DFT results

r2SCAN-D4 run on Zr in siliceous CHA zeolite containing 2 Ge finished: host–guest binding energy for CH3CN = 107 kJ/mol, density = 1.82 g cm⁻³, pore-limiting diameter (PLD) = 3.5 angstrom